Simulation summary

formula; space group; lab value; theory; result
orthorhombic BaInP2N5; No. 19; -; r2SCAN+rVV10; "ρ 5.10 g/cm3; energy above the lowest-energy combination of other phases 38 meV atom⁻¹; atomization energy per atom 4.86 eV/atom"
orthorhombic caesium perrhenate; -; density 4.99 g/cm³ (orthorhombic H0_4); r2SCAN; "ρ 5.15 g/cm3; energy above the lowest-energy combination of other phases -202 meV atom⁻¹; atomization energy per atom 5.32 eV/atom"
half-Heusler HfOsTe; -; -; r2SCAN+rVV10; "ρ 13.32 g/cm3; energy above the lowest-energy combination of other phases 290 meV atom⁻¹; atomization energy per atom 6.39 eV/atom; total DOS at the Fermi energy 0.013 per eV per atom"
FeF4; C2/c; -; r2SCAN+U; "ρ 3.52 g/cm3; energy above the lowest-energy combination of other phases 30 meV atom⁻¹"